DFT-HSE06 run on Rh4Pt5Zn (space group P4/mmm), (110) surface, 7.7 Å film finished: N(E) within ~0.2 eV of EF = 0.846 states/eV per atom
DFT-HSE06 run on (100)-oriented orthorhombic CoNi3Cu2 surface (space group Pmn21), slab thickness = 4.9 Å finished: N(E) within ~0.2 eV of EF = 0.266 states/eV per atom, spin polarization near EF = 12.84 %, largest atomic spin magnetic moment = 2.242 μ_B
DFT-HSE06 run on (0001)-oriented hexagonal Zn4Al3 surface (space group P63/m), slab thickness = 6.9 Å finished: N(E) within ~0.2 eV of EF = 0.415 states/eV per atom
DFT-HSE06 run on (110)-oriented orthorhombic LaPt3Al2 surface (space group Cmcm), slab thickness = 19.0 Å finished: N(E) within ~0.2 eV of EF = 0.390 states/eV per atom